1. Zr2TcAl [P4/mmm]: r2SCAN E_f -0.51 eV atom⁻¹
2. ReTe2 [P-1]: rev-vdW-DF2 E_f -0.05 eV atom⁻¹